formula & system & functional & remark & E$_{seg}$ relative to the same defect in bulk Al$_3$Sc (negative = bound) [eV] \\
\hline
diffusion of the Sc vacancy along the coincidence interface of Al3Sc(111) with N-terminated WC-type TaN(0001) & domain-matched at 1:4 surface unit cells, 0° twist, TaN carrying strains of -1.6% and -1.6% & r2SCAN & this method missed its lab check; an idealized interface & -0.67 \\
diffusion of the pair of substitutional S and a vacancy on Al sites along the Σ5 (310)[001] symmetric tilt grain boundary in L12 Al3Sc & - & PBEsol & not checked against measurements & -2.35 \\
diffusion of the Al self-interstitial along the coincidence interface of Al3Sc(111) with Ti(0001) & matched at 1:4 surface cells, rotated by 0°, Ti strained by -1.6% and -1.6% & r2SCAN & this method missed its lab check; an idealized interface; metastable, as the host can rebuild around the defect & -0.76 \\
diffusion of the Sc self-interstitial along the coincidence interface of Al3Sc(111) with O-terminated α-quartz SiO2(0001) & domain-matched at 3:4 surface unit cells, 30° twist, SiO$_2$ carrying strains of 1.7% and 1.7% & r2SCAN & this method missed its lab check; an idealized interface; metastable, as the host can rebuild around the defect; the defect's lowest form includes an antisite, and might come apart; a lower structure may exist & -4.41 \\